Ni₈Pt₂Cu [C2/m] by r2SCAN -> platinum site moment 0.32 Bohr magnetons
Zn₃In₂Se₆ [R3] by r2SCAN+rVV10 -> E_above_hull 19 meV/atom, cohesion energy 3.17 eV per atom, volumetric mass density 5.39 g/cm³